Calculated properties

monolayer of GaS atop a polar Ga2S3 monolayer isostructural with α-In2Se3, GaS (1×1) on the four-coordinate face of the polar monolayer (1×1), the latter strained to match and polarized toward the interface
functional: HSE06 on r2SCAN+rVV10 geometries
remark: not checked against measurements
conduction band edge E_c of GaS with respect to the vacuum level beneath the polar layer: -5.250 eV